DFT results

hybrid DFT (HSE06) predicts that Pd on Ti's site in tetragonal SrTiO3 (I4/mcm) (charge -1, spin 1/2, about C1 symmetry, nucleus: Sr with 12 O at 2.56 to 2.90 Å, 3.39 Å from the atom with the most spin) (remark: some of the distortion may be the host's own) has a spin-up minus spin-down electron count in the atom's Voronoi cell of -0.001 electrons and a d-projected spin magnetization within the atom's PAW sphere of -0.001 electrons.

PBEsol on HSE06 geometries gives a substitutional Cr impurity at the Ti site in anatase titanium(IV) oxide (charge +2, spin 1, about Cs symmetry, nucleus: Cr with 6 O at 1.62 to 2.06 Å, part of the defect and with the most spin) (remark: a lower, rearranged state exists; the ground state is unsure; not a gapped ground state in this method) a spin-up minus spin-down electron count in the atom's Voronoi cell of 0.949 electrons.

DD-PBE0 on HSE06 geometries gives interstitial H next to interstitial H in ZrSiO4 (I41/amd) (charge -1, spin 1/2, about C1 symmetry, nucleus: Si with 4 O at 1.61 to 1.64 Å, 3.69 Å from the atom with the most spin) (remark: this charge is never the stable one) a spin-up minus spin-down electron count in the atom's Voronoi cell of 0.004 electrons.

r2SCAN on HSE06 geometries gives the Ge-Sr pair (Ge(Zr)–Sr(Zr)) in monoclinic zirconium(IV) oxide (P2_1/c, #14) (charge -1, spin 1/2, about C1 symmetry, nucleus: Sr with 7 O at 2.29 to 2.57 Å, part of the defect, 4.45 Å from the atom with the most spin) (remark: this charge is never the stable one) a spin-up minus spin-down electron count in the atom's Voronoi cell of 0.008 electrons.

DD-PBE0 on HSE06 geometries predicts that La on Hf's site next to interstitial H in HfO2 (Pca21) (charge +1, spin 1/2, about C1 symmetry, nucleus: La with 8 O at 2.25 to 2.91 Å and 1 H at 2.87 Å, part of the defect, 2.3 Å from the atom with the most spin) (remark: a lower, rearranged state exists; the electron may be partly the host's own) has a spin-up minus spin-down electron count in the atom's Voronoi cell of 0.034 electrons.

r2SCAN on HSE06 geometries predicts that the F-Ga pair (F(O)–Ga(Sn)) in tetragonal rutile tin(IV) oxide (charge +1, spin 1/2, about Cs symmetry, nucleus: Sn with 6 O at 2.05 to 2.09 Å, 4.86 Å from the atom with the most spin, mean of 2 alike) has a spin-up minus spin-down electron count in the atom's Voronoi cell of 0.000 electrons.

r2SCAN on HSE06 geometries gives a substitutional Co impurity at the Hf site in ordered Hf0.5Zr0.5O2 (Pc, #7) (polar orthorhombic phase, Hf and Zr in alternate (001) planes, charge 0, spin 5/2, about C1 symmetry, nucleus: Hf with 7 O at 2.01 to 2.35 Å, 3.97 Å from the atom with the most spin) (remark: a lower, rearranged state exists) a spin-up minus spin-down electron count in the atom's Voronoi cell of -0.007 electrons.

DD-PBE0 on HSE06 geometries predicts that a substitutional Pt impurity at the In site in zinc-blende indium monophosphide (charge +1, spin 1, about Cs symmetry, nucleus: In with 4 P at 2.55 to 2.60 Å, 4.13 Å from the atom with the most spin, mean of 2 alike) (remark: the ground state is unsure) has a spin-up minus spin-down electron count in the atom's Voronoi cell of 0.024 electrons.

r2SCAN on HSE06 geometries predicts that a vacancy of O next to a vacancy of Y in cubic Y2O3 (Ia-3) (charge -2, spin 1/2, on the Y site with 6 O at a mean 2.28 Å, about C1 symmetry, nucleus: O with 4 Y at 2.22 to 2.34 Å, 4.29 Å from the atom with the most spin) has a spin-up minus spin-down electron count in the atom's Voronoi cell of 0.047 electrons.

r2SCAN on HSE06 geometries gives a substitutional Al impurity at the Si site paired with a substitutional vanadium impurity at the Si site in 4H-carborundum (P6_3mc, #186) (4H polytype, charge -1, spin 1/2, on the hexagonal site of Si and the quasi-cubic site of Si, about Cs symmetry, nucleus: Si with 4 C at 1.86 to 1.89 Å, 3.1 Å from the atom with the most spin, mean of 4 alike) a spin-up minus spin-down electron count in the atom's Voronoi cell of 0.009 electrons.

hybrid DFT (HSE06) gives the F-Ge pair (F(O)–Ge(La)) in hexagonal lanthanum sesquioxide (charge +1, spin 1/2, on the O site with 6 La at a mean 2.73 Å, about Cs symmetry, nucleus: La with 7 O at 2.34 to 2.69 Å, 3.47 Å from the atom with the most spin, mean of 2 alike) (remark: this charge is never the stable one) a spin-up minus spin-down electron count in the atom's Voronoi cell of 0.005 electrons, a d-projected spin magnetization within the atom's PAW sphere of 0.002 electrons and an atomic f spin population ρf (PAW sphere) of 0.001 electrons.

hybrid DFT (HSE06) predicts that W on Ga's site in beta-Ga2O3 (C2/m) (charge 0, spin 3/2, on the Ga site with 6 O at a mean 2.00 Å, about Cs symmetry, nucleus: W with 6 O at 2.07 to 2.14 Å, part of the defect and with the most spin) has a spin-up minus spin-down electron count in the atom's Voronoi cell of 2.296 electrons, a net s-electron spin within the atom's projector augmented-wave sphere of 0.120 electrons, an atomic p spin population ρp (PAW sphere) of 0.004 electrons, a d-projected spin magnetization within the atom's PAW sphere of 2.161 electrons and an atomic f spin population ρf (PAW sphere) of 0.002 electrons.

PBEsol on HSE06 geometries predicts that the Au-Mn pair (Au(Si)–Mn(i)) in diamond cubic elemental silicon (charge 0, spin 2, about Cs symmetry, nucleus: Si with 4 Si at 2.32 to 2.43 Å and 1 Mn at 2.50 Å, 2.5 Å from the atom with the most spin) (remark: sensitive to the k-mesh) has a spin-up minus spin-down electron count in the atom's Voronoi cell of 0.100 electrons.

DD-PBE0 on HSE06 geometries gives a substitutional Pd impurity at the Si site in zinc-blende Si0.5Ge0.5 (F-43m, #216) (an ordered alloy, charge +1, spin 1/2, about C3v symmetry, nucleus: Pd with 4 Ge at 2.43 to 2.45 Å, part of the defect, 2.43 Å from the atom with the most spin) (remark: sensitive to the k-mesh) a spin-up minus spin-down electron count in the atom's Voronoi cell of 0.186 electrons.

hybrid DFT (HSE06) predicts that Si on Ga's site next to a vacancy of Ga in zinc-blende GaP (F-43m) (charge +1, spin 3/2, about Cs symmetry, nucleus: P with 4 Ga at 2.36 to 2.37 Å, 6.7 Å from the atom with the most spin, mean of 2 alike) (remark: the ground state is unsure) has a spin-up minus spin-down electron count in the atom's Voronoi cell of 0.046 electrons, a net s-electron spin within the atom's projector augmented-wave sphere of 0.002 electrons and an atomic p spin population ρp (PAW sphere) of 0.028 electrons.

PBEsol on HSE06 geometries gives interstitial Pt in wurtzite GaN (P63mc) (charge +1, spin 1/2, about C1 symmetry, nucleus: Ga with 4 N at 1.92 to 1.98 Å and 1 Pt at 2.65 Å, 2.65 Å from the atom with the most spin) a spin-up minus spin-down electron count in the atom's Voronoi cell of 0.001 electrons.

DD-PBE0 on HSE06 geometries predicts that a substitutional Sn impurity at the Hf site in HfSiO4 (hafnium(IV) silicate) (I4_1/amd, #141) (charge -1, spin 1/2, about D2d symmetry, nucleus: Si with 4 O at 1.61 to 1.63 Å, 3.02 Å from the atom with the most spin, mean of 2 alike) (remark: this charge is never the stable one) has a spin-up minus spin-down electron count in the atom's Voronoi cell of 0.003 electrons.

PBEsol on HSE06 geometries predicts that the Al-N pair (Al(Ge)–N(Ge)) in diamond-cubic germanium (Fd-3m, #227) (at the measured lattice, charge -1, spin 1/2, about Cs symmetry, nucleus: Ge with 4 Ge at 2.45 Å, 4.06 Å from the atom with the most spin) (remark: this charge is never the stable one) has a spin-up minus spin-down electron count in the atom's Voronoi cell of 0.028 electrons.

PBEsol on HSE06 geometries gives the Sc-Ti pair (Sc(Al)–Ti(Al)) in w-aluminium nitride (charge -1, spin 1, about Cs symmetry, nucleus: Sc with 4 N at 2.05 to 2.09 Å, part of the defect, 2.85 Å from the atom with the most spin) a spin-up minus spin-down electron count in the atom's Voronoi cell of 0.252 electrons.

r2SCAN on HSE06 geometries gives Ge on Si's site next to P on Si's site in β-Si3N4 (P63/m) (charge 0, spin 1/2, about C1 symmetry, nucleus: Si with 4 N at 1.66 to 1.74 Å, 2.99 Å from the atom with the most spin) (remark: this charge is never the stable one) a spin-up minus spin-down electron count in the atom's Voronoi cell of 0.027 electrons.

hybrid DFT (HSE06) gives the Zr-F pair (Zr(Si)–F(i)) in low quartz (silicon(IV) oxide) (charge 0, spin 1/2, about C1 symmetry, nucleus: Si with 4 O at 1.61 to 1.63 Å, 3.53 Å from the atom with the most spin) a spin-up minus spin-down electron count in the atom's Voronoi cell of 0.000 electrons.

PBEsol on HSE06 geometries predicts that the Mg-Sn pair (Mg(In)–Sn(In)) in bixbyite diindium trioxide (Ia-3, #206) (charge +1, spin 1/2, on the In site with 6 O at a mean 2.18 Å and the In site with 6 O at a mean 2.19 Å, about C1 symmetry, nucleus: Sn with 6 O at 2.06 to 2.10 Å, part of the defect, 5.13 Å from the atom with the most spin) has a spin-up minus spin-down electron count in the atom's Voronoi cell of 0.000 electrons.

DD-PBE0 on HSE06 geometries predicts that the Al-Al pair (Al(Si)–Al(Si)) in Si2N2O (disilicon dinitride oxide) (Cmc2_1, #36) (charge +1, spin 3/2, about C1 symmetry, nucleus: Al with 1 O at 1.68 Å and 3 N at 1.80 to 1.90 Å, part of the defect, 1.86 Å from the atom with the most spin) has a spin-up minus spin-down electron count in the atom's Voronoi cell of 0.001 electrons.